Calculated properties

compound, system, functional, remark, result
bare TiN(100) surface, "O atom (bonded to C, and to Ti of the surface; accepting an H bond from O) of intact adsorbed hexafluoroacetylacetone (enol), adsorbate coverage of 0.86 per nm²", PBEsol ΔSCF on r2SCAN+rVV10 geometries, "its lab check passed, but had no case like this; at best metastable, as a reacted form is lower", "core-level O 1s binding energy (from the Fermi level, calibrated to one measured line) 531.55 eV"
bare amorphous InGaZnO4, "O atom (bonded to C and Si; O-C 1.42 Å, O-Si 1.64 Å) of intact adsorbed Si(OEt)4, coverage 0.86 per nm²", r2SCAN ΔSCF on r2SCAN+rVV10 geometries, "its lab check passed, but had no case like this; one small patch, and a learned potential made the glass; at best metastable, as a reacted form is lower", "core-level O 1s binding energy (from the vacuum level of the adsorbate-free surface, calibrated to one measured line) 537.62 eV; core-level O 1s binding-energy shift (relative to the substrate's own line) 1.58 eV; initial-state part of the O 1s shift (relative to the substrate's own line) 0.05 eV; final-state (screening) part of the O 1s shift (relative to the substrate's own line) 1.53 eV"
pristine (110) facet of rutile-type TiO2, "surface O atom (bonded to 3 Ti, and to Hf of the adsorbate; 1.1 Å below the adsorbate-free surface's top heavy atom) beside the adsorbed product of the step Hf(NMe2)4 → Hf(NMe2)3* + NMe2*, adsorbate coverage of 0.87 per nm²", PBEsol ΔSCF on r2SCAN+rVV10 geometries, "its lab check passed, but had no case like this; the product may have lower forms", "core-level O 1s binding energy (from the vacuum level of the adsorbate-free surface, calibrated to one measured line) 536.32 eV; core-level O 1s binding-energy shift (relative to the substrate's own line) 0.20 eV"
amorphous SiO2 with 4.1 OH per nm², "surface O atom (bonded to Si, and to Mo of the adsorbate; 0.4 Å below the adsorbate-free surface's top heavy atom) beside the adsorbed product of the step O-H* + O-Mo(NtBu)2(NMe2)* → (O)2Mo(NtBu)2* + HNMe2 (earlier: Mo(NtBu)2(NMe2)2 binds at O-H and loses NMe2 as HNMe2), coverage 0.69 per nm²", PBEsol ΔSCF on r2SCAN+rVV10 geometries, "its lab check passed, but had no case like this; one small patch, and a learned potential made the glass; the surface is metastable, as it has a lower form; the product may have lower forms", "core-level O 1s binding energy (from the vacuum level of the adsorbate-free surface, calibrated to one measured line) 536.83 eV; core-level O 1s binding-energy shift (relative to the substrate's own line) -1.34 eV"
Ir(111) with a quarter monolayer of O adsorbed at fcc hollows in a (2×2) pattern, "O atom (in OH; bonded to H, and to Ir of the surface) of reacted EtCOOH (split into C3H5O (on Ir and O) and OH (on Ir)), adsorbate coverage of 0.98 per nm²", PBEsol ΔSCF on r2SCAN+rVV10 geometries, "its lab check passed, but had no case like this; other products may be lower", "core-level O 1s binding energy (from the Fermi level, calibrated to one measured line) 529.80 eV"
monoclinic HfO2(010) between Mo(110) electrodes, O atom (bonded to 3 Hf at 2.06 to 2.10 Å; 3.5 Å into the monoclinic HfO2(010) from the electrode's outer plane) in a stack, LAK ΔSCF on r2SCAN geometries, atoms' shifts narrowly missed their lab check; one small model of the interface; the oxide's binding energies are probably too high, "core-level O 1s binding energy (from the Fermi level, calibrated to one measured line) 530.95 eV"
bare Si(100) in the p(2×2) buckled-dimer reconstruction, "O atom (in C5O5W; bonded to C; O-C 1.14 Å) of reacted W(CO)6 (split into C5O5W (on Si) and CO (on Si)), adsorbate coverage of 0.85 per nm²", PBEsol ΔSCF on r2SCAN+rVV10 geometries, "its lab check passed, but had no case like this; other products may be lower; less sure, as electrons probably drifted into a level that the hole pulls down", "core-level O 1s binding energy (from the vacuum level of the adsorbate-free surface, calibrated to one measured line) 538.49 eV"
surface-hydroxylated m-HfO2(-111) (2.3 OH_t and 2.3 OH_br per nm²), "surface O atom (bonded to 2 H and Hf; donating 2 H bonds to O; 0.1 Å above the adsorbate-free surface's top heavy atom) beside reacted acetylacetone (enol) (split into C5H7O2 (on Hf) and H (on O)), adsorbate coverage of 0.76 per nm²", PBEsol ΔSCF on r2SCAN+rVV10 geometries, "its lab check passed, but had no case like this; other products may be lower", "core-level O 1s binding energy (from the vacuum level of the adsorbate-free surface, calibrated to one measured line) 538.15 eV; core-level O 1s binding-energy shift (relative to the substrate's own line) 2.80 eV"